Calculated properties

a mean-field microkinetic model on rev-vdW-DF2 (worse than guessing on published processes) predicts that molybdenum thermal ALD on the Mo(111) surface by alternating Mo(C6H6)2 and O3 pulses (doses: 10 Pa for 2 s then 100 Pa for 10 s, with 5 s purges) (remark: this model missed its lab check; the growth of metal is probably false, as such processes give oxides; the model has no sink for the precursor's carbon, so any that stays limits growth; saturation is unsure, as dense layers rebuild the surface; rests on which adsorbates are assumed to crowd each other; the precursor may go on decomposing, so the real window may end far lower; the film may be impure; by-products leave only because the model's crowding weakens their binding) has a lower limit of the ALD temperature window (scanned from 50 to 400 °C) of 300 °C.